Relaxed structures from a DFT study of these cases:
- tricarbonyl(trimethylenemethane)ruthenium adsorbed on a full inhibitor layer of 1-octanethiol (bound by OctSH → C8H17S* + ½ H2; 5.7 per nm²) on bare Ru(0001)
- the reaction Ru(tmm)(CO)3 → Ru(tmm)(CO)2* + CO* (Ru(tmm)(CO)3 = tricarbonyl(trimethylenemethane)ruthenium) at a full inhibitor layer of 1-octanethiol (bound by OctSH → C8H17S* + ½ H2; 5.7 per nm²) on bare Ru(0001)
- the reaction [C8H17S]* + Ru(tmm)(CO)3 → [C8H17S]Ru(tmm)(CO)2* + CO (Ru(tmm)(CO)3 = tricarbonyl(trimethylenemethane)ruthenium) at a full inhibitor layer of 1-octanethiol (bound by OctSH → C8H17S* + ½ H2; 5.7 per nm²) on bare Ru(0001)
- the reaction Ru(tmm)(CO)3 → C7H5O3Ru* + H* (by C-H scission; Ru(tmm)(CO)3 = tricarbonyl(trimethylenemethane)ruthenium) at a full inhibitor layer of 1-octanethiol (bound by OctSH → C8H17S* + ½ H2; 5.7 per nm²) on bare Ru(0001)
- tricarbonyl(trimethylenemethane)ruthenium adsorbed on a full inhibitor layer of 1-octanethiol (bound by OctSH → C8H17S* + ½ H2; 5.7 per nm²), less one molecule per cell, on bare Ru(0001)
- the reaction Ru(tmm)(CO)3 → Ru(tmm)(CO)2* + CO* (Ru(tmm)(CO)3 = tricarbonyl(trimethylenemethane)ruthenium) at a full inhibitor layer of 1-octanethiol (bound by OctSH → C8H17S* + ½ H2; 5.7 per nm²), less one molecule per cell, on bare Ru(0001)
- the reaction [C8H17S]* + Ru(tmm)(CO)3 → [C8H17S]Ru(tmm)(CO)2* + CO (Ru(tmm)(CO)3 = tricarbonyl(trimethylenemethane)ruthenium) at a full inhibitor layer of 1-octanethiol (bound by OctSH → C8H17S* + ½ H2; 5.7 per nm²), less one molecule per cell, on bare Ru(0001)
- the reaction Ru(tmm)(CO)3 → C7H5O3Ru* + H* (by C-H scission; Ru(tmm)(CO)3 = tricarbonyl(trimethylenemethane)ruthenium) at a full inhibitor layer of 1-octanethiol (bound by OctSH → C8H17S* + ½ H2; 5.7 per nm²), less one molecule per cell, on bare Ru(0001)

They can include metastable forms and reference structures, such as a clean host or a free molecule. Learned potentials proposed many of the starting structures, and made any amorphous part.

A slab (C79H159O3Ru101S9), relaxed in r2SCAN+rVV10 with the first 50 atoms held:
351
Lattice="13.485 0 0 -6.7425 11.6784 0 0 0 37.5" pbc="T T F"
Ru 0 1.557 6
Ru 2.697 1.557 6
Ru 5.394 1.557 6
Ru 8.091 1.557 6
Ru 10.788 1.557 6
Ru -1.349 3.893 6
Ru 1.348 3.893 6
Ru 4.045 3.893 6
Ru 6.742 3.893 6
Ru 9.439 3.893 6
Ru -2.697 6.229 6
Ru 0 6.229 6
Ru 2.697 6.229 6
Ru 5.394 6.229 6
Ru 8.091 6.229 6
Ru -4.046 8.564 6
Ru -1.349 8.564 6
Ru 1.348 8.564 6
Ru 4.045 8.564 6
Ru 6.742 8.564 6
Ru -5.394 10.9 6
Ru -2.697 10.9 6
Ru 0 10.9 6
Ru 2.697 10.9 6
Ru 5.394 10.9 6
Ru 1.348 0.779 8.126
Ru 4.045 0.779 8.126
Ru 6.742 0.779 8.126
Ru 9.439 0.779 8.126
Ru 12.136 0.779 8.126
Ru 0 3.114 8.126
Ru 2.697 3.114 8.126
Ru 5.394 3.114 8.126
Ru 8.091 3.114 8.126
Ru 10.788 3.114 8.126
Ru -1.349 5.45 8.126
Ru 1.348 5.45 8.126
Ru 4.045 5.45 8.126
Ru 6.742 5.45 8.126
Ru 9.439 5.45 8.126
Ru -2.697 7.786 8.126
Ru 0 7.786 8.126
Ru 2.697 7.786 8.126
Ru 5.394 7.786 8.126
Ru 8.091 7.786 8.126
Ru -4.046 10.121 8.126
Ru -1.349 10.121 8.126
Ru 1.348 10.121 8.126
Ru 4.045 10.121 8.126
Ru 6.742 10.121 8.126
Ru 8.092 1.548 10.224
Ru 0.008 1.565 10.227
Ru 2.707 1.56 10.244
Ru 5.389 1.569 10.246
Ru 10.777 1.563 10.23
Ru -1.348 3.876 10.233
Ru 9.448 3.89 10.246
Ru -2.701 6.229 10.225
Ru 0.004 6.229 10.243
Ru 2.696 6.226 10.222
Ru 8.089 6.217 10.244
Ru -4.045 8.56 10.25
Ru -1.349 8.576 10.244
Ru 1.356 8.555 10.247
Ru 4.059 8.555 10.247
Ru -5.393 10.891 10.227
Ru -2.68 10.903 10.245
Ru 0.009 10.892 10.219
Ru 2.699 10.889 10.233
Ru 5.401 10.897 10.199
Ru 1.365 3.895 10.268
Ru 4.05 3.899 10.259
Ru 6.724 3.896 10.273
Ru 5.373 6.225 10.277
Ru 6.73 8.55 10.261
Ru 12.134 0.75 12.243
Ru 1.354 0.793 12.275
Ru 4.052 0.76 12.325
Ru 6.731 0.765 12.262
Ru 9.444 0.782 12.292
Ru -0.031 3.092 12.335
Ru 2.688 3.082 12.334
Ru 8.121 3.086 12.305
Ru 10.814 3.102 12.332
Ru 9.468 5.44 12.288
Ru -1.382 5.452 12.259
Ru 6.792 5.484 12.332
Ru -2.706 7.828 12.321
Ru -0.013 7.793 12.31
Ru 8.092 7.779 12.302
Ru -4.059 10.11 12.291
Ru -1.357 10.121 12.297
Ru 6.779 10.09 12.28
Ru 4.067 10.164 12.349
Ru 1.305 5.423 12.393
Ru 4.066 5.42 12.439
Ru 5.387 7.8 12.412
Ru 2.719 7.851 12.363
Ru 1.372 10.105 12.418
Ru 5.433 3.133 12.592
C 2.673 6.29 13.715
H 12.238 0.541 14.033
S -0.196 6.217 14.01
S 2.619 1.528 14.056
S 6.882 2.109 14.071
S 8.25 6.014 14.126
C 4.917 11.21 14.109
S -5.4 10.148 14.232
S -1.373 3.344 14.338
S -1.83 9.004 14.256
C 9.595 0.852 14.417
S 5.021 4.612 14.354
C 1.047 10.376 14.41
Ru 2.768 9.345 14.549
H 10.083 1.808 14.597
H 5.637 10.59 14.63
S 4.948 8.33 14.78
H 8.647 0.859 14.936
O 2.511 6.25 14.913
C 3.701 11.432 14.887
O 0.304 10.866 15.188
H 8.718 4.045 15.389
H 3.847 2.916 15.455
H 2.926 4.419 15.546
H 7.332 8.204 15.468
H -1.811 10.989 15.544
H 0.961 0.872 15.616
H 12.046 1.219 15.637
H -4.401 8.427 15.593
C 8.119 8.936 15.63
H -3.431 10.301 15.569
C 1.774 1.592 15.715
H 1.375 2.608 15.712
C 3.906 3.97 15.688
C 8.251 4.992 15.668
H -1.755 5.672 15.662
C -2.377 10.068 15.669
H 5.445 1.461 15.836
C -0.785 6.162 15.751
C 6.381 2.026 15.85
C 12.113 2.28 15.859
H 7.189 4.818 15.859
C 1.83 8.573 15.939
H 6.165 3.07 16.044
H -0.931 7.217 15.972
H 4.117 6.546 16.149
H 5.883 6.608 16.07
C 3.49 10.76 16.105
C 4.978 7.202 16.218
H -0.395 2.454 16.301
H 10.074 2.664 16.421
H 0.162 4.435 16.641
H 4.338 10.315 16.61
H 2.678 11.091 16.744
H 7.483 0.445 16.834
C 0.078 5.512 16.815
H 10.001 5.63 16.756
H 1.084 5.924 16.792
O 1.162 8.256 16.831
H 3.034 0.334 16.928
C 7.317 1.515 16.936
H 8.288 2.012 16.871
C 11.061 2.659 16.884
C 8.912 5.651 16.862
H 8.626 6.702 16.907
H -0.947 9.047 16.868
C -1.995 9.339 16.946
C -5.579 9.726 16.911
H 6.895 10.154 16.891
H -4.907 10.584 16.927
C 2.585 1.327 16.965
H -2.572 8.407 17.017
H 3.417 2.022 17.051
C 4.476 4.192 17.089
H 5.338 4.866 17.05
H 11.244 3.679 17.233
H 4.875 3.249 17.451
H 5.676 8.789 17.503
C 5.061 7.893 17.589
H 11.874 0.922 17.904
H 3.092 5.642 17.913
H 3.279 9.094 17.915
H 10.157 1.116 18.12
C 11.096 1.677 18.075
H 8.717 3.894 18.103
H 0.95 0.692 18.241
C 1.715 1.478 18.215
H 1.166 2.428 18.16
C 3.542 4.686 18.183
H 7.391 5.032 18.238
C 8.485 4.965 18.157
H -1.542 5.26 18.215
C -0.587 5.795 18.164
H -0.84 6.859 18.21
H 5.636 7.207 18.226
H 7.53 8.004 18.16
C 8.116 8.925 18.19
C -2.155 10.127 18.24
H -1.52 11.02 18.206
H 5.64 1.461 18.291
C 6.68 1.815 18.294
H 2.709 3.987 18.31
H -4.324 8.61 18.256
H -3.184 10.483 18.346
H 6.629 2.898 18.436
H 3.087 7.429 18.374
C 3.8 8.256 18.372
H 0.637 4.434 19.321
H 5.135 5.541 19.347
H 6.725 10.112 19.321
H 7.408 0.122 19.426
C 11.344 2.338 19.422
H -1.174 2.859 19.401
H 10.189 5.412 19.403
C 0.239 5.454 19.396
C 9.102 5.545 19.422
H 1.111 6.117 19.434
H -2.371 8.344 19.422
H -0.74 8.99 19.406
C 7.739 9.708 19.44
C 7.38 1.218 19.503
C 2.538 1.452 19.498
H 8.425 1.554 19.534
H 3.297 2.242 19.456
C 4.344 4.791 19.48
H 8.93 6.625 19.453
C -1.798 9.282 19.459
H -5.09 10.579 19.541
H 3.101 0.514 19.556
H 10.586 3.113 19.593
H 4.874 3.842 19.636
C 4.141 8.617 19.814
H 4.799 9.495 19.829
H 4.722 7.8 20.263
H 2.394 9.78 20.335
H 12.119 0.611 20.456
H 10.378 0.792 20.57
C 11.321 1.356 20.587
H 8.684 3.82 20.639
H 3.043 6.065 20.637
H 7.179 7.983 20.597
H 2.222 8.061 20.625
H 5.617 1.34 20.731
H 1.168 2.576 20.719
H -1.369 4.829 20.673
C 8.529 4.907 20.681
C 3.567 5.109 20.744
H 7.44 5.053 20.693
C -0.581 5.592 20.674
H -1.1 6.558 20.663
C 2.933 8.896 20.7
C 7.807 8.877 20.712
H 0.939 0.843 20.807
C 1.71 1.622 20.763
C 6.672 1.64 20.786
H 6.666 2.734 20.843
H -4.653 8.51 20.849
C -2.077 9.975 20.785
H -3.123 10.309 20.802
H 2.788 4.353 20.892
H -1.469 10.885 20.86
H 5.208 5.962 21.85
H 6.351 10.008 21.816
C 11.475 2.043 21.936
H -2.44 8.189 21.929
C 2.555 1.571 22.03
H 3.328 2.351 21.988
H -1.046 2.567 21.97
H 10.706 2.823 22.03
H 5.043 4.227 22.04
H 0.798 4.544 21.96
C 4.466 5.16 21.974
H 10.208 5.305 21.969
C 9.121 5.444 21.977
C 0.222 5.477 21.962
H 0.966 6.283 21.998
H 8.953 6.525 22.034
H -0.781 8.757 22.003
C -1.826 9.098 22.003
C 7.374 9.635 21.958
H 0.549 11.664 22.011
H 3.099 0.617 22.063
C 7.29 1.083 22.056
H 8.346 1.384 22.112
H -5.478 10.524 22.085
C 3.332 9.092 22.158
H 3.925 10.011 22.253
H 4.001 8.273 22.457
H 1.491 9.969 22.848
H 12.145 0.324 23.039
H 1.565 8.23 23.022
H 10.411 0.573 23.085
C 11.373 1.098 23.126
H 6.846 7.877 23.072
C 2.159 9.146 23.127
H 8.719 3.697 23.161
H -1.331 4.673 23.206
C 8.53 4.777 23.212
H 7.439 4.894 23.192
C -0.647 5.53 23.212
H 3.105 6.282 23.204
H -1.281 6.422 23.168
C 7.433 8.792 23.224
H 0.959 0.965 23.333
H 5.515 1.237 23.256
C 6.567 1.538 23.317
C 1.743 1.731 23.307
H 1.218 2.694 23.281
C 3.706 5.369 23.276
C -2.13 9.806 23.316
H -3.178 10.13 23.311
H 6.564 2.633 23.351
H 2.989 4.551 23.406
H 8.467 8.463 23.385
H -1.531 10.722 23.373
H 5.885 9.828 24.331
H 5.319 6.289 24.4
C 11.509 1.817 24.461
H -1.01 2.325 24.536
C 9.079 5.333 24.519
C 0.15 5.535 24.509
C 4.62 5.452 24.491
H -2.486 8.044 24.534
C -1.864 8.944 24.542
C 6.93 9.531 24.455
H 3.102 0.673 24.624
C 7.194 0.986 24.59
C 2.595 1.641 24.566
H 3.367 2.415 24.574
H 10.73 2.576 24.577
H 5.215 4.54 24.597
H 0.763 4.635 24.603
H 10.166 5.223 24.567
H 0.825 6.394 24.553
H 8.851 6.397 24.616
H -0.82 8.62 24.572
C 2.601 9.308 24.575
H -5.971 10.439 24.632
H 0.441 11.571 24.592
H 8.238 1.302 24.679
H 3.153 10.241 24.713
H 3.26 8.487 24.873
H 11.43 1.125 25.303
H 1.751 9.321 25.261
H 8.652 4.821 25.385
H -0.506 5.583 25.381
H 4.053 5.589 25.414
H 6.997 8.913 25.353
H 6.665 1.326 25.483
H 1.993 1.758 25.47
H -2.074 9.485 25.467

A slab (C72H153Ru100S9), relaxed in r2SCAN+rVV10 with the first 50 atoms held:
334
Lattice="13.485 0 0 -6.7425 11.6784 0 0 0 32.5" pbc="T T F"
Ru 0 1.557 6
Ru 2.697 1.557 6
Ru 5.394 1.557 6
Ru 8.091 1.557 6
Ru 10.788 1.557 6
Ru -1.349 3.893 6
Ru 1.348 3.893 6
Ru 4.045 3.893 6
Ru 6.742 3.893 6
Ru 9.439 3.893 6
Ru -2.697 6.229 6
Ru 0 6.229 6
Ru 2.697 6.229 6
Ru 5.394 6.229 6
Ru 8.091 6.229 6
Ru -4.046 8.564 6
Ru -1.349 8.564 6
Ru 1.348 8.564 6
Ru 4.045 8.564 6
Ru 6.742 8.564 6
Ru -5.394 10.9 6
Ru -2.697 10.9 6
Ru 0 10.9 6
Ru 2.697 10.9 6
Ru 5.394 10.9 6
Ru 1.348 0.779 8.126
Ru 4.045 0.779 8.126
Ru 6.742 0.779 8.126
Ru 9.439 0.779 8.126
Ru 12.136 0.779 8.126
Ru 0 3.114 8.126
Ru 2.697 3.114 8.126
Ru 5.394 3.114 8.126
Ru 8.091 3.114 8.126
Ru 10.788 3.114 8.126
Ru -1.349 5.45 8.126
Ru 1.348 5.45 8.126
Ru 4.045 5.45 8.126
Ru 6.742 5.45 8.126
Ru 9.439 5.45 8.126
Ru -2.697 7.786 8.126
Ru 0 7.786 8.126
Ru 2.697 7.786 8.126
Ru 5.394 7.786 8.126
Ru 8.091 7.786 8.126
Ru -4.046 10.121 8.126
Ru -1.349 10.121 8.126
Ru 1.348 10.121 8.126
Ru 4.045 10.121 8.126
Ru 6.742 10.121 8.126
Ru -0.001 1.541 10.238
Ru 2.714 1.562 10.249
Ru 8.094 1.551 10.248
Ru 10.783 1.559 10.245
Ru -1.358 3.894 10.24
Ru 4.059 3.891 10.227
Ru -2.689 6.231 10.247
Ru -0.005 6.226 10.244
Ru 2.691 6.234 10.224
Ru 5.395 6.228 10.231
Ru 8.099 6.223 10.244
Ru 4.04 8.57 10.232
Ru -5.397 10.89 10.234
Ru 0.003 10.892 10.22
Ru 5.384 10.897 10.231
Ru 5.399 1.568 10.272
Ru 1.356 3.892 10.259
Ru 6.729 3.887 10.283
Ru 9.444 3.898 10.251
Ru -4.039 8.568 10.261
Ru -1.347 8.567 10.259
Ru 1.348 8.567 10.251
Ru 6.739 8.567 10.261
Ru -2.687 10.903 10.272
Ru 2.703 10.901 10.252
Ru 6.768 0.744 12.316
Ru 9.45 0.741 12.284
Ru 1.38 0.804 12.289
Ru 4.049 0.768 12.338
Ru 12.117 0.802 12.297
Ru 0.002 3.096 12.285
Ru 2.701 3.118 12.317
Ru 8.129 3.087 12.317
Ru 10.787 3.081 12.333
Ru -1.337 5.443 12.301
Ru 1.396 5.43 12.307
Ru 4.076 5.435 12.26
Ru 9.513 5.422 12.312
Ru 6.781 5.494 12.321
Ru -2.68 7.833 12.342
Ru 0.031 7.764 12.344
Ru 2.728 7.799 12.298
Ru 5.396 7.791 12.297
Ru 8.106 7.785 12.311
Ru -4.09 10.116 12.335
Ru -1.335 10.117 12.329
Ru 4.028 10.134 12.346
Ru 6.752 10.133 12.3
Ru 1.34 10.15 12.272
Ru 5.41 3.153 12.578
S 2.577 1.653 14.108
S 6.872 2.108 14.111
S 0.02 6.07 14.056
S 8.237 6.123 14.055
S 11.938 2.223 14.169
S 3.834 8.679 14.154
S 4.899 4.823 14.283
S -1.674 8.917 14.269
S -5.557 10.296 14.28
H 10.25 0.907 15.29
H 2.878 5.603 15.335
H 6.834 8.368 15.286
H 2.078 9.854 15.304
H 7.638 4.359 15.504
H -1.224 4.664 15.516
H -3.367 10.184 15.508
H 11.892 0.322 15.618
H 0.826 1.019 15.601
C 11.26 1.215 15.58
H 5.148 1.414 15.585
H 1.134 2.772 15.648
C 3.619 4.861 15.635
H 1.987 8.104 15.572
H 8.571 8.415 15.65
C 2.659 8.966 15.575
C 7.659 9.015 15.59
C 1.602 1.784 15.687
H 3.132 3.887 15.687
C 7.858 5.411 15.708
C -0.825 5.673 15.653
H -1.659 6.382 15.678
C -2.327 9.908 15.692
H -1.728 10.822 15.694
C 6.066 1.982 15.758
H 5.788 3.01 15.996
H 6.928 5.902 16.002
H 9.836 5.049 16.49
H 7.05 0.313 16.716
H 7.931 1.834 16.83
H 10.573 2.819 16.835
H 0.859 5.041 16.827
C 8.913 5.56 16.784
H 4.845 6.2 16.772
H 6.4 10.241 16.823
H 2.887 0.588 16.924
C 6.926 1.393 16.86
C 2.429 1.584 16.939
C 11.298 1.996 16.877
C 4.348 5.232 16.916
C 0.055 5.783 16.878
H 9.164 6.616 16.923
H 0.538 6.768 16.902
H -2.751 8.209 16.938
C 3.385 9.117 16.894
C 7.373 9.74 16.893
H 4.039 9.997 16.859
H 3.258 2.3 16.975
H -1.198 2.459 16.984
H 4.04 8.251 17.047
H -1.083 8.749 16.995
C -2.121 9.107 16.966
H -5.371 10.538 17.027
H 5.157 4.512 17.088
H 10.044 0.653 18.023
H 8.302 3.893 18.011
H 6.661 8.034 18.023
H 1.708 8.404 18.048
H 1.836 10.153 17.992
H 11.762 0.302 18.117
C 11.033 1.124 18.101
H -1.274 4.612 18.104
C 8.354 4.988 18.09
H 2.796 6.136 18.122
C 7.407 8.836 18.119
C 2.429 9.233 18.08
H 0.759 1.004 18.177
H 5.232 1.324 18.189
C 1.568 1.747 18.19
C 6.262 1.701 18.201
H 1.076 2.729 18.163
H 2.863 4.387 18.231
C 3.488 5.287 18.171
H 7.315 5.328 18.201
C -0.766 5.584 18.15
H -1.561 6.339 18.183
H 8.385 8.34 18.169
C -2.406 9.89 18.241
H 6.177 2.791 18.298
H -3.452 10.223 18.25
H -1.794 10.801 18.252
H 10.144 5.012 19.304
H 7.003 0.066 19.4
C 6.975 1.163 19.432
H 8.021 1.498 19.431
C 11.136 1.908 19.403
H -1.375 2.414 19.436
H 10.381 2.706 19.408
H 0.836 4.888 19.409
C 4.349 5.381 19.426
C 9.111 5.37 19.353
C 0.06 5.662 19.427
H 4.993 6.27 19.363
H 9.169 6.464 19.416
C 3.159 9.213 19.417
C 7.176 9.609 19.411
H 6.167 10.04 19.404
H -5.616 10.462 19.442
H 2.868 0.644 19.506
C 2.361 1.618 19.482
H 3.161 2.371 19.496
H 5.03 4.52 19.45
H 0.596 6.621 19.453
H -2.735 8.166 19.486
H 3.775 8.305 19.472
H -1.077 8.738 19.481
C -2.123 9.078 19.498
H 3.858 10.057 19.458
H 11.736 0.258 20.644
H 10.005 0.547 20.636
H 8.442 3.734 20.583
C 8.432 4.833 20.607
H 7.372 5.123 20.59
H 6.693 7.907 20.643
H 1.522 8.434 20.581
C 2.238 9.266 20.628
H 1.637 10.184 20.592
H 0.71 1.011 20.723
C 10.979 1.054 20.653
H 5.239 1.309 20.694
C 6.289 1.628 20.711
C 1.503 1.771 20.73
H 0.987 2.742 20.7
H 6.267 2.725 20.723
H -1.303 4.555 20.67
C 3.552 5.416 20.72
C -0.772 5.516 20.694
H -1.551 6.289 20.708
H 2.895 6.295 20.728
H 8.387 8.362 20.671
C 7.368 8.774 20.667
H 2.886 4.545 20.754
C -2.384 9.843 20.787
H -3.428 10.184 20.802
H -1.768 10.752 20.799
C 11.113 1.856 21.941
H 10.364 2.66 21.949
H 10.115 5.037 21.937
C 9.056 5.315 21.908
H 5.103 6.286 21.939
H 9.029 6.412 21.935
H 6.965 0.034 21.991
H 2.828 0.698 22.044
C 6.945 1.132 21.991
H 7.996 1.453 22.012
C 2.3 1.662 22.022
H 3.085 2.431 22.032
H 12.091 2.354 21.956
H 5.077 4.533 21.95
H 0.82 4.824 21.968
C 4.428 5.419 21.965
C 0.05 5.605 21.973
H 0.595 6.558 21.987
H -2.732 8.128 22.039
H 3.614 8.304 21.978
H -1.065 8.673 22.022
C -2.104 9.029 22.042
C 2.993 9.21 21.95
C 7.142 9.56 21.951
H 6.112 9.937 21.971
H 3.69 10.055 22.003
H -5.694 10.448 21.951
H 8.417 3.671 23.132
C 8.352 4.766 23.142
H 7.284 5.006 23.081
H 1.393 8.382 23.122
H 1.452 10.132 23.129
H 11.707 0.21 23.188
H 9.981 0.518 23.186
C 10.96 1.014 23.201
H 5.196 1.289 23.228
C 6.239 1.625 23.247
H 6.201 2.72 23.226
H 0.908 2.753 23.241
H -1.328 4.531 23.223
C -0.787 5.485 23.24
H -1.554 6.267 23.236
H 6.783 7.846 23.199
H 8.447 8.393 23.19
C 7.409 8.747 23.211
C 2.081 9.235 23.171
H 0.672 1.018 23.267
C 1.445 1.796 23.275
H 2.958 4.569 23.276
C 3.629 5.436 23.261
H 2.974 6.316 23.269
C -2.346 9.808 23.328
H -3.382 10.169 23.339
H -1.714 10.703 23.326
C 8.921 5.302 24.449
C 6.912 1.16 24.531
C 11.104 1.828 24.479
H 12.091 2.296 24.535
H 10.36 2.628 24.518
H 5.12 4.526 24.547
H 9.989 5.084 24.533
C 4.504 5.429 24.505
C 0.037 5.582 24.517
H 5.183 6.287 24.515
H 8.802 6.387 24.507
C 2.846 9.207 24.486
C 7.162 9.535 24.489
H 6.124 9.872 24.545
H -5.685 10.423 24.53
H 6.938 0.068 24.589
H 2.787 0.75 24.619
H 7.945 1.515 24.581
C 2.258 1.706 24.558
H 3.012 2.497 24.601
H 0.775 4.777 24.574
H 0.585 6.528 24.56
H -2.716 8.107 24.623
H 3.482 8.32 24.553
H -1.036 8.638 24.597
C -2.072 8.989 24.582
H 3.493 10.083 24.578
H 8.42 4.866 25.315
H 2.172 9.2 25.346
H 10.976 1.211 25.37
H 6.39 1.526 25.417
H 1.628 1.795 25.445
H -0.593 5.522 25.407
H 3.906 5.467 25.419
H 7.367 8.937 25.38
H -2.242 9.57 25.49
